Computed values

At the PET-OMAD-S (machine-learned potential) level, willemite-II Si3N4 (I-43d) shows a lowest q = 0 optical phonon frequency ν_opt (minus sign if imaginary) of 267.4 1/cm.
At the LDA level, ClNZn2 (P3m1) (biaxially strained by -1% in the (0001) plane) shows a lowest q = 0 optical phonon frequency ν_opt (minus sign if imaginary) of 70.23 1/cm.
At the PBEsol level, SiGe (P21/m) (+2% biaxial strain in the (001) plane) shows a lowest q = 0 optical phonon frequency ν_opt (minus sign if imaginary) of 80.75 1/cm.
According to r2SCAN+D3(BJ), ordered WSe0.5Te1.5 (P3m1) has a lowest q = 0 optical phonon frequency ν_opt (minus sign if imaginary) of 22.35 1/cm.
According to PBEsol, a two-dimensional crystal of BiInSTe2 has a lowest q = 0 optical phonon frequency ν_opt (minus sign if imaginary) of 21.33 1/cm.
According to LDA, KS2Sb (R-3m) has a lowest q = 0 optical phonon frequency ν_opt (minus sign if imaginary) of 68.56 1/cm.
According to PET-OMat-S (machine-learned potential), the ruthenium iridium silicide RuIr3Si8 (Cmmm) has a lowest q = 0 optical phonon frequency ν_opt (minus sign if imaginary) of 66.41 1/cm.
At the rVV10 level, ordered Hf0.75Ti0.25S2 (P-3m1) shows a lowest q = 0 optical phonon frequency ν_opt (minus sign if imaginary) of -51.86 1/cm.
According to PBE, zabuyelite (Li2CO3) (C2/c) has a lowest q = 0 optical phonon frequency ν_opt (minus sign if imaginary) of 92.77 1/cm, an ε∞ (isotropic average) of 2.388 and a polarization-averaged long-wavelength refractive index of 1.545. As measured, Li2CO3 (C2/c) has a refractive index of 1.43 (monoclinic, at 589 nm, lower of two listed values).
At the MACE-MPA-0 (machine-learned potential) level, Co3PdGeSi3 (Pm) shows a lowest q = 0 optical phonon frequency ν_opt (minus sign if imaginary) of 115.1 1/cm.
According to vdW-DF-cx, the scandium indium aluminum nitride ScIn2AlN4 (Cmmm) has a lowest q = 0 optical phonon frequency ν_opt (minus sign if imaginary) of 117.0 1/cm.
At the PBEsol level, AsO3Pb (Fm-3m) (at 4 GPa) shows a lowest q = 0 optical phonon frequency ν_opt (minus sign if imaginary) of -131.3 1/cm.
At the PET-OMat-S+D3(BJ) (machine-learned potential) level, ordered W0.5Mo0.5Se2 (P-6m2) shows a lowest q = 0 optical phonon frequency ν_opt (minus sign if imaginary) of 23.82 1/cm.
At the PBE level, BaGaGeH (P3m1) (biaxially strained by +3% in the (11-20) plane) shows a lowest q = 0 optical phonon frequency ν_opt (minus sign if imaginary) of 82.95 1/cm.
According to PET-OMAD-S (machine-learned potential), LaSb2As3 (P-6m2) has a lowest q = 0 optical phonon frequency ν_opt (minus sign if imaginary) of 49.12 1/cm.
According to GFN1-xTB (tight binding), ordered GaP0.75As0.25 (Pmm2) has a lowest q = 0 optical phonon frequency ν_opt (minus sign if imaginary) of 68.77 1/cm.
At the PBEsol level, CdSeTeZn (P3m1) (biaxially strained by +0.5% in the (0001) plane) shows a lowest q = 0 optical phonon frequency ν_opt (minus sign if imaginary) of 34.68 1/cm.
At the PET-MAD-S 1.6 (machine-learned potential) level, the tantalum tungsten molybdenum nitride TaWMoN3 (Amm2) shows a lowest q = 0 optical phonon frequency ν_opt (minus sign if imaginary) of 93.85 1/cm.
At the MACE-MPA-0+D3(BJ) (machine-learned potential) level, MgCd2Zn3O6 (Cm) shows a lowest q = 0 optical phonon frequency ν_opt (minus sign if imaginary) of 51.34 1/cm.
At the PBE level, ordered Cd0.5Zn0.5Se (Pmc21) shows a lowest q = 0 optical phonon frequency ν_opt (minus sign if imaginary) of 38.72 1/cm.
At the PET-OMAD-S+D3(BJ) (machine-learned potential) level, ordered AlSb0.25As0.75 (P-43m) (biaxially strained by +1.5% in the (001) plane) shows a lowest q = 0 optical phonon frequency ν_opt (minus sign if imaginary) of 71.69 1/cm.
According to MACE-MPA-0 (machine-learned potential), Hg3S2Se2Zn (P3m1) has a lowest q = 0 optical phonon frequency ν_opt (minus sign if imaginary) of 19.22 1/cm.
At the GFN1-xTB (tight binding) level, As6Ga7P (R3) shows a lowest q = 0 optical phonon frequency ν_opt (minus sign if imaginary) of 68.37 1/cm.
According to PBEsol, BaPbHf2O6 (Pmm2) has a lowest q = 0 optical phonon frequency ν_opt (minus sign if imaginary) of 34.65 1/cm, an ε∞ (isotropic average) of 5.330 and a polarization-averaged long-wavelength refractive index of 2.309.